Computed values

Calculations on LaLuAg2O2 (Imma) with DFT (r2SCAN) (remark: doubtful: the cell and its end members may not have kept one structure) yield a ΔH_mix relative to LaAgO (P4/nmm) and LuAgO (P4/nmm) of 10.44 meV atom⁻¹.
Calculations on La3LuAg4O4 (I4mm) with MACE-MPA-0 (machine-learned potential) (remark: doubtful: the cell and its end members may not have kept one structure) yield a ΔH_mix relative to LaAgO (P4/nmm) and LuAgO (P4/nmm) of 11.96 meV atom⁻¹.